DFT results

derived from AFQMC on cohesion (with the RPA's size correction) gives rhombohedral HgZnSeS (space group #160) a correlation contribution to the cohesive energy of 1.17 eV per atom. derived from AFQMC on cohesion (with the RPA's size correction) predicts that tetragonal Ga$_2$SiTe (space group #122) has a correlation contribution to the cohesive energy of 1.53 eV per atom. derived from AFQMC on cohesion (with the RPA's size correction) gives stannite CuZn$_2$InS$_4$ a correlation contribution to the cohesive energy of 1.44 eV per atom. derived from AFQMC on cohesion (with the RPA's size correction) predicts that LiNbO3-type ZnSnO3 (space group R3c) has a correlation contribution to the cohesive energy of 1.96 eV per atom.